First-principles data

Calculations on one impact of a neutral 6.8 eV Xe atom on bare Pt(111) surface (projectile launched 45° from the normal, aimed to miss one top-layer platinum atom by 1.17 Å and another by 1.94 Å, 0 K substrate) with r2SCAN molecular dynamics (remark: one trajectory, not a mean) yield a d_max(Xe) below the top atom of the target (negative above it) of -1.86 Å, a smallest projectile–Pt internuclear distance during the collision of 2.17 Å and a maximum E_recoil over all Pt atoms of the slab of 1.66 eV.